First-principles data

formula & space group & theory & result \\
\hline
NbCrFe & Amm2 & r²SCAN & single-crystal elastic constant C44 63.8 GPa; single-crystal elastic constant C55 74.4 GPa; single-crystal elastic constant C66 70.6 GPa \\
MgAgAu2 & I4/mmm & r²SCAN & single-crystal elastic constant C11 138 GPa; single-crystal elastic constant C12 84.5 GPa; single-crystal elastic constant C13 107 GPa; single-crystal elastic constant C33 138 GPa; single-crystal elastic constant C44 52.6 GPa; single-crystal elastic constant C66 23.8 GPa \\